Computed values

Calculations on EuIr$_6$Ge$_4$ in P$\bar{6}$m2, No. 187 with PBE+U yield an a of 7.246 Å and a lattice parameter c of 3.941 Å.